Calculations on (Al, F) co-doped rutile TiO$_{2}$ with 1 Al replacing Ti and 1 F replacing O in 8 formula units (lowest arrangement found, (101) film clamped to the lattice of RuO2, space group P1, the ideal rutile cell's axes) with PBEsol on r²SCAN+rVV10 geometries (remark: not checked against measurements; for one orientation of the dopants) yield an average BEC of Al along a of 3.64 e, a mean Born charge of aluminum in the b direction of 3.55 e, a Born effective charge along c averaged over all Al ions of 3.85 e, an average BEC of Ti along a of 5.97 e, a mean Born charge of titanium in the b direction of 5.73 e and a Born effective charge along c averaged over all Ti ions of 6.90 e. With harmonic transition-state theory on rev-vdW-DF2, we obtain for cleavage of iodine from surface-bound TaI$_{5}$, with TaI$_{4}$ and I both staying adsorbed, on Al$_{3}$Ta(110) terminated by aluminum (remark: this method missed its lab check on barriers) a log10 k$_{fwd}$ (s⁻¹) at 200 °C of 11.3, a log10 k$_{fwd}$ (s⁻¹) at 300 °C of 11.5, a log10 k$_{fwd}$ (s⁻¹) at 400 °C of 11.7, a log10 of the backward rate constant in site⁻¹ s⁻¹ at 300 °C and unit coverages of -0.8 and a log10 of the reaction probability per incident gas molecule at 300 °C of 0.0. Calculations on the transition state of the gas-phase addition MoO2I2 + SiH4 → Mo(SiH3O)(OH)I2 (singlet path) with ωB97X-D3(BJ) yield an absolute frequency of the imaginary mode of 1445 cm⁻¹, a Mo–Si distance for the extra bond between the two reactants of 3.33 angstrom, a bond order (Mayer) of the additional Mo···Si bonding interaction between the reactants of 0.27, a Mo–H distance for the extra bond between the two reactants of 2.37 angstrom, a bond order (Mayer) of the additional Mo···H bonding interaction between the reactants of 0.15 and a q$_{Hirshfeld}$ (first reactant fragment) of -0.05 e. With r²SCAN+rVV10, we obtain for Sc-doped wurtzite AlN with Sc on 8.33% of cation sites ((0001) film at -3% biaxial strain, one quasi-random Al44Sc4N48 cell, lowest unconstrained path found for polarization reversal in 48 formula units) (remark: not checked against measurements) a polarization reversal barrier of 91.0 meV per formula unit. With r²SCAN+rVV10, we obtain for trichloro(cyclopentadienyl)hafnium adsorbed on amorphous MoO$_{3}$ slab with a surface OH density of 4.1 per nm², modeling the native oxide on molybdenum (1.46 nm² cell) (remark: not checked against measurements; one patch of a glass that a learned potential made) an adsorption energy of the intact molecule, negative when bound of -1.13 eV. Calculations on a random distribution of Ge on the Si sublattice of NiSi (space group Pnma, orthorhombic) (3.1 per 100 lattice sites, or 6% of the Si sites) with r²SCAN on PBEsol geometries yield a density of states at the Fermi level of 0.26 states/(eV atom). With rev-vdW-DF2, we obtain for the formation of SiH$_{3}$SiH$_{2}$SiH$_{2}$* and HI* from Si$_{3}$H$_{8}$* and I* on the silicon-terminated TiSi(210) surface (indexed with b < c < a) a silicon-hydrogen distance in the activated complex (bond being broken) of 2.34 angstrom, a hydrogen-iodine distance in the activated complex (bond being formed) of 1.73 angstrom, a magnitude of the imaginary vibrational wavenumber at the saddle point, slab kept rigid of 140 cm⁻¹, a q$_{Bader}$(ads) at the TS of -0.97 e and a ΔZPE‡ (forward) of -0.11 eV. With DD-r²SCAN, we obtain for substitutional Mn on the Ga site ($\mathrm{Mn_{Ga}}$) in zincblende GaAs (space group F$\bar{4}$3m, cubic) (net spin 4 μB at charge 0 and 5 μB at charge -1) (remark: depends on the cell's size; such values missed their lab check) a photon energy of vertical emission on electron capture at charge 0, if radiative of 1.10 eV, a Franck-Condon photoionization energy for electron release from charge -1 of 1.19 eV, a vertical emission energy for radiative hole capture at charge state -1 of 0.16 eV and a vertical valence-band-to-defect transition energy, initial charge 0 of 0.25 eV. Calculations on the reaction CH2CH* → CH2C* + H* on Si-terminated TaSi2(10-12) with rev-vdW-DF2 (remark: not checked against measurements) yield a surface reaction energy ΔE, each adsorbate in its own cell of -0.13 eV. With PBE0-D3(BJ)//ωB97X-D3(BJ), we obtain for gaseous SnCl3(OCH2CF3) (name: trichloro(2,2,2-trifluoroethoxo)tin) (remark: not checked against measurements) an IP_vert of 11.07 eV, an adiabatic ionization potential of 10.26 eV, an electron affinity at the fixed neutral geometry of 1.20 eV, an electron affinity (adiabatic) of 2.58 eV and a vertical detachment energy of the anion of 3.90 eV. With r²SCAN on HSE06 geometries, we obtain for the N–vacancy complex ($\mathrm{N_{C}}$–$\mathrm{V_{C}}$) in 4H-SiC (4H polytype, charge 0, spin 1/2, on the hexagonal site of C and the quasi-cubic site of C, about Cs symmetry, nucleus: Si with 3 C at 1.88 to 1.92 Å and 1 Si at 2.63 Å, with the most spin, mean of 2 alike) a spin-up minus spin-down electron count in the atom's Voronoi cell of 0.225 electrons. With HSE06, we obtain for a Ga vacancy ($\mathrm{V_{Ga}}$) in zincblende GaP (space group F$\bar{4}$3m, cubic) (charge -1, spin 1, about C3v symmetry, nucleus: P with 3 Ga at 2.34 to 2.36 Å, with the most spin, mean of 3 alike) a spin-up minus spin-down electron count in the atom's Voronoi cell of 0.456 electrons, an integrated s spin density inside the atomic PAW sphere of 0.028 electrons and a local p-channel spin population (PAW-sphere projection) of 0.244 electrons. With ωB97M-V//ωB97X-D3(BJ), we obtain for gaseous WCl2Br2⁻ (quartet, anion of: dibromodichlorotungsten) (remark: the doublet is spin-contaminated, so the true gap may differ much) an electronic spin-state splitting E$_{doublet}$ − E$_{quartet}$ of 0.31 eV. Calculations on an In atom (with a share of the trapped electrons; neighbours O at 2.14, 2.22, 2.24, 2.41 and 2.47 Å; nearest metal Zn at 2.61 Å; 2.01 Å from the defect) at an O vacancy holding one H (charge -1; as H on metal; the missing O was bonded to 3 In and 1 Zn; nearest metals Zn at 1.7 Å, In at 2.0 Å, In at 2.3 Å, In at 2.3 Å and Zn at 3.0 Å) in glassy InGaZnO$_{4}$ with HSE06 ΔSCF on r²SCAN geometries (remark: not checked against measurements; a learned potential made the glass; it may ionize in a larger cell; metals trap two of the electrons, and in HSE06 such forms are almost never as stable as charge +1; without the cell's charged background, about 0.2 eV higher per unit of positive charge) yield a XPS chemical shift ΔE$_{b}$ of the In 3d level relative to its mean in the defect-free film of -0.87 eV. Calculations on the O interstitial ($\mathrm{O_{i}}$) in wurtzite AlN (space group P6$_{3}$mc, hexagonal) with DD-RSH-CAM (remark: a lower state may be missing; a charge may not be stable; this method missed its lab check) yield a highest thermodynamically stable charge state of 2 e. Calculations on the etch step (*F)3(*O)2(*OH)HfF → the surface without it + HfF4(g) (HfF4 leaving; once the site has reacted with 4 HF) on bare amorphous HfO2 (1.19 nm² cell) with rev-vdW-DF2//r²SCAN+rVV10 (remark: not checked against measurements; one patch of a glass that a learned potential made; the products lie above the transition state; the saddle covers only part of the step) yield an activation energy E$_{a}$ of 1.72 eV and a largest cumulative energy rise from any state to a later one on the reaction and desorption pathway of 3.21 eV. With PBEsol + Boltzmann transport with a constant mean free path, we obtain for CaPtSi (space group Pnma, orthorhombic) (r2SCAN structure, axes b < a < c) (remark: the same calculation in r2SCAN missed its lab check; a component's sign depends on the scattering that is assumed) an ordinary low-field Hall coefficient R$_{H}$ for B ∥ a at 295 K (negative for electrons) of 2.96 ×10⁻¹⁰ m³/C, a 295 K ordinary Hall coeff. (low field, B along b, − for electrons, + for holes) of -1.85 ×10⁻¹⁰ m³/C, an ordinary weak-field Hall coefficient at 295 K with the field along the c axis (negative for electron-like carriers) of -1.59 ×10⁻¹⁰ m³/C and an orientationally averaged weak-field ordinary Hall coefficient at 295 K of -0.160 ×10⁻¹⁰ m³/C. Calculations on La-doped wurtzite Al$_{0.67}$Sc$_{0.33}$N with La on 8.33% of cation sites ((0001) film at -1% biaxial strain, one quasi-random Al28Sc16La4N48 cell, uniform polarization reversal through the layered hexagonal structure) with r²SCAN+rVV10 (remark: this method missed its lab check; real films switch at far lower fields) yield an intrinsic coercive field from the maximum slope of the switching path, forward of 33.8 MV/cm and an intrinsic coercive field for backward switching, from the steepest slope of the energy path of 31.0 MV/cm. Calculations on gaseous OsO⁻ (quartet, anion of: osmium monoxide) with B2GP-PLYP-D3(BJ)//ωB97X-D3(BJ) (remark: the doublet is spin-contaminated, so the true gap may differ much) yield an electronic spin-state splitting E$_{doublet}$ − E$_{quartet}$ of 0.51 eV. Calculations on Mg on Zn's site next to a vacancy of Zn in wurtzite ZnO (space group P63mc) (charge -2, atom: Mg with 4 O at 1.88 to 2.00 Å, part of the defect) with r²SCAN ΔSCF (remark: such values missed their lab check, which had only other elements; the frozen core may make Mg's shifts 10 to 20% too large) yield a Mg 2p core-level binding energy shift relative to substitutional Mg on the Zn site in charge state 0 of -1.01 eV, a Mg 2p BE shift due to initial-state effects, relative to the Mg-on-Zn defect at q = 0 of -1.00 eV and a final-state component of the Mg 2p CLS (vs. Mg_Zn with q = 0) of -0.01 eV. Calculations on nitrogen incorporated in place of oxygen in an amorphous oxide of In, Ga and Zn in the atomic ratio 2:2:1 (charge 0, with N bonded to In at 2.07 Å, In at 2.08 Å, In at 2.13 Å) with r2SCAN (remark: a learned potential made the glass) yield an atoms-in-molecules (AIM) charge on that nitrogen atom of -1.12 e. With ωB97M-V//ωB97X-D3(BJ), we obtain for gaseous MoI3⁺ (cation of: molybdenum triiodide) a multiplicity of the electronic ground state of 3. Calculations on HfCl4 adsorbed on a full inhibitor layer of aniline (bound by aniline → C6H6N* + ½ H2; 2.0 per nm²), less one molecule per cell, on bare Co(0001) (1.47 nm² cell) with r²SCAN+rVV10 (remark: not checked against measurements) yield an adsorption energy of the intact molecule, negative when bound of -2.54 eV. With ωB97X-D3(BJ), we obtain for gaseous Ta(NtBu)(OH)3⁻ (doublet, anion of: (tert-butylimido)trihydroxotantalum) (remark: the ion is at best metastable) a lowest integrated spin density on one hydroxyl ligand (Hirshfeld partitioning) of 0.03 and a max Hirshfeld ρ$_{spin}$ (one OH ligand) of 0.08.